{"compound": "monoclinic Ca₂VOF₆", "space_group": "Cc, #9", "method": "PBE+U", "formation energy [eV per atom]": -3.63}
{"compound": "TaFeGe", "space_group": "P-62m", "system": "spins ferromagnetic", "method": "DFT-PBE", "remark": "doubtful: it includes the strain energy of another functional's geometry", "formation energy [eV per atom]": -0.26}
{"compound": "W3O5Se4", "space_group": "Amm2", "method": "rev-vdW-DF2", "formation energy [eV per atom]": -1.09}
{"compound": "hexagonal LaFe₂CoSi₂", "space_group": "P6/mmm, #191", "method": "DFT-PBE", "formation energy [eV per atom]": -0.40}
{"compound": "Ge2Au2Te5", "space_group": "P-3m1", "system": "P-3m1 order with 0% unlike pairs", "method": "vdW-DF2", "remark": "doubtful: it includes the strain energy of another functional's geometry", "formation energy [eV per atom]": 0.07}
{"compound": "trigonal GaAl₂NSb₂", "space_group": "P3m1, #156", "method": "PET-MAD-S 1.6 (machine-learned potential)", "formation energy [eV per atom]": 0.00}
{"compound": "monoclinic TiV₃O₈", "space_group": "P2/m, #10", "method": "rSCAN", "remark": "doubtful: it includes the strain energy of another functional's geometry", "formation energy [eV per atom]": -2.84}
{"compound": "cubic CoZnFe₄O₈", "space_group": "F-43m, #216", "method": "PBE+U", "formation energy [eV per atom]": -1.69}
{"compound": "rhombohedral Cs₂LiLuCl₆", "space_group": "R-3m, #166", "method": "DFT (LDA)", "formation energy [eV per atom]": -2.33}
{"compound": "tetragonal Bi₂OSI₂", "space_group": "P-4m2, #115", "method": "PBE+D3(BJ)", "formation energy [eV per atom]": -0.74}
{"compound": "tetragonal ZnBi₂TiO₆", "space_group": "P4/mmm, #123", "method": "SevenNet-0 (machine-learned potential)", "formation energy [eV per atom]": -1.61}
{"compound": "orthorhombic Mn₂RhC₂", "space_group": "Cmcm, #63", "method": "DFT-PBE", "formation energy [eV per atom]": 0.38}